At the r2SCAN level, Rb3MgH5 (I4/mcm) shows a frequency of the highest polar LO mode of 1311 cm^-1.